Simulation summary

Calculations on SrMo2O5(SeO3)2 (P-1) with r²SCAN and r²SCAN+rVV10 yield a highest polar longitudinal optical phonon frequency of 991 1/cm.
With DFT (r2SCAN), we obtain for Mg4B6O12S (I-43m) a highest polar longitudinal optical phonon frequency of 1157 1/cm.
Calculations on CaTa2O3(PO4)2 (C2/c) with DFT (r2SCAN) yield a highest polar longitudinal optical phonon frequency of 1214 1/cm.
Calculations on AgCuS (silver copper sulfide) (Cmcm) with DFT (r2SCAN) yield a highest polar longitudinal optical phonon frequency of 311 1/cm.
Calculations on La(CN2)Cl (P2_1/m) with DFT (r2SCAN) yield a highest polar longitudinal optical phonon frequency of 2178 1/cm.
With r²SCAN and r²SCAN+rVV10, we obtain for As2S3O12 (P21/c) a highest polar longitudinal optical phonon frequency of 1397 1/cm.
Calculations on half-Heusler zirconium nickel tin with DFT (r2SCAN) yield a highest polar longitudinal optical phonon frequency of 256 1/cm.
With DFT (r2SCAN), we obtain for La2GeMoO8 (I-4) a highest polar longitudinal optical phonon frequency of 884 1/cm.
Calculations on Eu2BN2I (P2_1/m) with r²SCAN and HSE06 yield a highest polar longitudinal optical phonon frequency of 1757 1/cm.
Calculations on CsReF6 (R-3) with r²SCAN and HSE06 yield a highest polar longitudinal optical phonon frequency of 664 1/cm.
With DFT (r2SCAN), we obtain for SrBiO2Br (Cmcm) a highest polar longitudinal optical phonon frequency of 583 1/cm.
Calculations on double perovskite LiLa2TaO6 with DFT (r2SCAN) yield a highest polar longitudinal optical phonon frequency of 658 1/cm.
With r²SCAN and r²SCAN+rVV10, we obtain for LuPS4 (lutetium thiophosphate) (P2_1/c) a highest polar longitudinal optical phonon frequency of 639 1/cm.
Calculations on Ag3P2O7 (Imma) with PBEsol+U yield a highest polar longitudinal optical phonon frequency of 1128 1/cm.
Calculations on BaSiB2Se6 (P1) with DFT (r2SCAN) yield a highest polar longitudinal optical phonon frequency of 630 1/cm.
Calculations on NiPd3S4 (P4_2/m) with DFT (r2SCAN) yield a highest polar longitudinal optical phonon frequency of 390 1/cm.